Fe7V6 (R-3m); SevenNet-0 (machine-learned potential); average volume per atom 11.8 A^3/atom